Calculated properties

We ran r2SCAN+rVV10 on ordered Hf0.5Ti0.5SSe (P-3m1) (-0.5% biaxial strain parallel to (0001)) and found that its density of states N(E) averaged over approximately EF ± 0.2 eV is 0.210 states/eV per atom.

We ran rVV10 on CoNiGeSi3 (R3m) and found that its density of states N(E) averaged over approximately EF ± 0.2 eV is 0.194 states/eV per atom.

When PdPt2NiGe2 (P3m1) (uniaxial strain ε = -1.5% along [1-100]) is calculated with r²SCAN, the density of states N(E) averaged over approximately EF ± 0.2 eV is 0.349 states/eV per atom, the strain-induced change in total energy is 1.300 meV atom⁻¹ and the longitudinal stress in uniaxial tension (+) or compression (−) is -2.071 GPa.

When Hf2Ir3CuSi4 (P-4m2) is calculated with LAK, the density of states N(E) averaged over approximately EF ± 0.2 eV is 0.510 states/eV per atom.